DFT results

At the r2SCAN+rVV10 level, molybdenum sulfide selenide (MoSeS) in C2/m (remark: doubtful) shows an electron effective mass m* of 0.60 m_e.
According to PBEsol+U, ScBi2FeO6 in R3 (biaxially strained by +1% in the (0001) plane) (remark: doubtful) has an electron effective mass m* of 2.70 m_e.
At the r2SCAN level, SnGeSi2O8 in P3 (at 8 GPa) shows an electron effective mass m* of 0.54 m_e.
At the PBE level, PbSi5N8 in Pm shows an electron effective mass m* of 0.56 m_e.
According to PBEsol, MgMoO4 in I41/amd has an electron effective mass m* of 1.53 m_e.
At the GLLB-SC level, ordered GaP0.5As0.5 in Cm (ε_[001] = -1.6%, uniaxial) shows an electron effective mass m* of 0.17 m_e.
According to LDA, ordered Ge0.75Si0.25O2 in C2 (+2% (001) biaxial strain, out-of-plane dimension fixed) has an electron effective mass m* of 0.48 m_e.
At the PBEsol level, ordered In0.5Sc0.5Y2N3 in P-6m2 shows an electron effective mass m* of 0.28 m_e.
According to PBEsol, TiGeO4 in F-43m has an electron effective mass m* of 4.15 m_e.
According to RPBE, ordered Cd0.5Zn0.5Al2O4 in F-43m has an electron effective mass m* of 0.31 m_e.
At the PBEsol level, ordered LiTa0.5Nb0.5O3 in R3 (biaxially strained by +1.6% in the (0001) plane) shows an electron effective mass m* of 1.19 m_e.
According to r2SCAN, MgPbO2 in Amm2 has an electron effective mass m* of 0.41 m_e.